compound & symmetry & functional & ΔH_f [eV per atom] \\
\hline
O6 V2 Y1 & C2/m, No. 12 & r²SCAN & -3.02 \\